Within HSE, a Se substitutional on As in ordered In0.75Al0.25As (#215) (an ordered alloy) is found to have a r_min(Se–Al), charge state q = +1 of 2.53 Å and a displacement of Se from the lattice site in charge state +1 of 0.00 Å.